{"formula": "bare Ru(0001)", "case": "reaction AlMe2(OiPr) → AlMe(OiPr)* + Me* (AlMe2(OiPr) = isopropoxodimethylaluminium), 1.01 nm² cell", "xc": "rev-vdW-DF2//r²SCAN+rVV10", "remark": "not checked against measurements", "reaction energy (from the separated reactants to the adsorbed products, with the surface annealed) [eV]": -2.71}